crystal  symmetry  system  functional  remark  result
La2PdAgGe2(11-20) surface  No. 187  6.6 Å film  HISS  doubtful: it includes the strain energy of another functional's geometry  surface energy per unit area 1.3 J/m2
Hf2Se3  No. 148  neutral hydrogen interstitial (H_{i}), 30-atom cell  r²SCAN  -  electronic DOS in a window of about ±0.4 eV centered on the Fermi energy 0.381 states/eV per atom
BaNiGa3(100) surface  No. 107  6.6 Å film  r²SCAN+rVV10  -  electronic DOS in a window of about ±0.2 eV centered on the Fermi energy 0.686 states/eV per atom
Y7LuAsP3Te4  No. 5  middle pair  r²SCAN  -  shortest Lu–Lu distance 4.736 Å
stage-1 LiC6  -  -  GGA-PBEsol  -  electronic DOS in a window of about ±0.2 eV centered on the Fermi energy 0.160 states/eV per atom
CaTlBr3  No. 11  two-dimensional (2D) nanosheet, 2 layers  HISS+SOC  -  calculated lowest direct band-gap energy E_dir 4.783 eV
LaAuO  R-3m  (11-20) surface, 4.1 Å film  HSE06  -  electron affinity (EA) 2.4 eV
Ir7Al  No. 225  neutral vacancy on the iridium sublattice (VIr) (next to 12 Ir), 32-atom cell  rev-vdW-DF2  -  electronic DOS in a window of about ±0.4 eV centered on the Fermi energy 0.790 states/eV per atom